Simulation summary

r²SCAN run on triclinic Bi12O16F5 (P-1) finished: calculated minimum direct band gap = 0.75 eV, calculated Eg (with SOC) = 0.43 eV
HSE run on orthorhombic iron fluoride (FeF2) (Pbca) finished: calculated minimum direct band gap = 3.71 eV